DFT results

formula  symmetry  theory  remark  formation energy [eV/atom]
AgLuS2  R-3m  WC  -  -1.28
PbWO$_{5}$  Pm  DFT-r2SCAN  -  -1.58
Mo4SSe7  P3m1  r²SCAN+D3(BJ)  -  -0.79
Fe3Co2Ni  P-3m1  DFT-PBE  doubtful: it includes the strain energy of another functional's geometry  0.01
GaAlO$_{3}$  R3m  MACE-MPA-0+D3(BJ) (machine-learned potential)  -  -2.50
Ta$_{2}$PAsS$_{6}$  Cm  DFT-PBE  doubtful: it includes the strain energy of another functional's geometry  -0.45
BiSbSTe$_{2}$  R3m  DFT (LDA)  doubtful: it includes the strain energy of another functional's geometry  -0.25
ZrTi$_{2}$Nb$_{2}$N$_{5}$  Imm2  DFT-PBE  -  -1.40